## BaCdPF in P4/nmm, No. 129
HSE06@PBE results
theoretical band-gap energy: 1.86 eV

## FeNi2Al3 in P4/mmm, No. 123
r²SCAN results
ρ: 6.055 g cm⁻³
mean distance to the closest neighbouring atom: 2.451 Å
lattice constant a: 2.892 Å
length of lattice vector c: 8.333 Å
mean distance between the iron site and the 14 closest atoms: 2.622 Å